First-principles data

HSE06 hybrid DFT predicts that a Si dangling bond (backed by two Si and one Ge, a centre of the Pb family) with added O near the interface of SiO2 on Si0.75Ge0.25(001) pseudomorphic to Si (0.9 Å into the Si0.75Ge0.25 from interface 1) (remark: one site in one model; shallow levels aren't counted; a lower structure may be missing; the passivant also bonds to other atoms; includes a wider rearrangement of the stack; its rebonding leaves an atom further out short of a bond) has an equilibrium charge state with E_F = E_VBM of Si0.75Ge0.25 of 1 e and a q (E_F at Si0.75Ge0.25 CBM) of -1 e.
HSE06 hybrid DFT predicts that the B_Si substitutional defect near the interface of HfO2/SiO2-capped Si0.75Ge0.25(001) strained to Si (0.0 Å into the Si0.75Ge0.25 from interface 1, the upper (001) face of Si0.75Ge0.25 against SiO2) (remark: one site in one model; shallow levels aren't counted) has an equilibrium charge state with E_F = E_VBM of Si0.75Ge0.25 of 0.00 e and a q (E_F at Si0.75Ge0.25 CBM) of -1 e.
HISS predicts that Ni on Si's site near the interface of pseudomorphic Si0.75Ge0.25 on Si(001) (2.1 Å into the Si0.75Ge0.25 from interface 1, at a site bonded to 4 Si) (remark: one site in one model; shallow levels aren't counted) has an equilibrium charge state with E_F = E_VBM of Si0.75Ge0.25 of 0.00 e and a q (E_F at Si0.75Ge0.25 CBM) of -2 e.